Q: What does PET-OMat-S (machine-learned potential) give for CaLaNi4Ge2 (calcium lanthanum nickel germanide) (P-6m2)?
A: The lowest zone-center optical phonon frequency (negative if imaginary) is 48.85 cm-1.

Q: What does DFT (PBEsol) give for the Ru-Pd-Ga compound Ru5PdGa6 (Immm)?
A: The lowest zone-center optical phonon frequency (negative if imaginary) is 83.46 cm-1.

Q: What does PET-OMAD-S (machine-learned potential) give for the Sr-Ca-Zn compound SrCa2Zn2 (Cmmm)?
A: The lowest zone-center optical phonon frequency (negative if imaginary) is 68.58 cm-1.

Q: What does DFT (r2SCAN) give for Mn3Al2B2 (manganese aluminum boride) (Cmmm) (remark: doubtful)?
A: The lowest zone-center optical phonon frequency (negative if imaginary) is 152.7 cm-1.

Q: What does DFT (PBEsol) give for the Sr-Mg-Sn compound Sr2Mg6Sn3 (P-62m)?
A: The lowest zone-center optical phonon frequency (negative if imaginary) is 67.68 cm-1.

Task: estimate the DFT (PBEsol) result for the Zr-V-Pt compound Zr2V3Pt (P63/mmc).
Answer: lowest zone-center optical phonon frequency (negative if imaginary) 88.68 cm-1

Task: estimate the DFT (PBEsol) result for Zr2Ti2N3 (zirconium titanium nitride) (C2/m).
Answer: lowest zone-center optical phonon frequency (negative if imaginary) 169.7 cm-1

Q: What does MACE-MPA-0 (machine-learned potential) give for Sc2Mn3Ge (scandium manganese germanide) (P63/mmc)?
A: The lowest zone-center optical phonon frequency (negative if imaginary) is 58.87 cm-1.

Q: What does DFT (PBEsol) give for the Cr-Fe compound Cr4Fe5 (I4/mmm)?
A: The lowest zone-center optical phonon frequency (negative if imaginary) is 145.8 cm-1.

Q: What does DFT (PBEsol) give for RhAsP (P21/c)?
A: The lowest zone-center optical phonon frequency (negative if imaginary) is 120.0 cm-1.

Task: estimate the DFT (PBEsol) result for the Ti-Ta-Co compound Ti5TaCo6 (Cmmm).
Answer: lowest zone-center optical phonon frequency (negative if imaginary) 95.42 cm-1

Task: estimate the DFT (PBEsol) result for YNbN2 (yttrium niobium nitride) (Pnma).
Answer: lowest zone-center optical phonon frequency (negative if imaginary) 115.5 cm-1

Task: estimate the SevenNet-l3i5 (machine-learned potential) result for the Sc-Zn-Al compound Sc3ZnAl2 (P4/mmm) (remark: doubtful: it relaxed to a cell whose proportions differ from the given one's by over 8%).
Answer: lowest zone-center optical phonon frequency (negative if imaginary) 102.9 cm-1

Q: What does MACE-MPA-0 (machine-learned potential) give for WMo2Ge4Si2 (Fmm2)?
A: The lowest zone-center optical phonon frequency (negative if imaginary) is 98.90 cm-1.

Q: What does SevenNet-0 (machine-learned potential) give for ZrWGe (zirconium tungsten germanide) (Pnma) (remark: doubtful: it relaxed to a cell whose proportions differ from the given one's by over 8%)?
A: The lowest zone-center optical phonon frequency (negative if imaginary) is 79.16 cm-1.

Task: estimate the SevenNet-0 (machine-learned potential) result for the Ca-La-Ir compound Ca2La3Ir2 (C2/m).
Answer: lowest zone-center optical phonon frequency (negative if imaginary) 45.59 cm-1

Q: What does SevenNet-0 (machine-learned potential) give for La2Co2Ge2N (C2/m)?
A: The lowest zone-center optical phonon frequency (negative if imaginary) is 62.26 cm-1.

Task: estimate the PET-OMAD-S (machine-learned potential) result for CsVCl6 (C2/m).
Answer: lowest zone-center optical phonon frequency (negative if imaginary) 38.83 cm-1

Task: estimate the SevenNet-l3i5 (machine-learned potential) result for Be2Zn3SSe4 (I-4m2).
Answer: lowest zone-center optical phonon frequency (negative if imaginary) 56.24 cm-1

Q: What does DFT (PBEsol) give for the Co-Pt-Cu compound CoPt2Cu2 (R3m)?
A: The lowest zone-center optical phonon frequency (negative if imaginary) is 48.76 cm-1.

Q: What does DFT (PBEsol) give for YZr5In6 (Immm)?
A: The lowest zone-center optical phonon frequency (negative if imaginary) is 59.79 cm-1.

Q: What does MACE-MPA-0 (machine-learned potential) give for NaPbIrH6 (sodium lead iridium hydride) (F-43m)?
A: The lowest zone-center optical phonon frequency (negative if imaginary) is 50.04 cm-1.

Task: estimate the EAM (force field) result for the Mg-Zr-Cu compound MgZr4Cu (P4/mmm).
Answer: lowest zone-center optical phonon frequency (negative if imaginary) 77.97 cm-1

Q: What does DFT (PBEsol) give for MgCdSSe (Pm)?
A: The lowest zone-center optical phonon frequency (negative if imaginary) is 43.92 cm-1.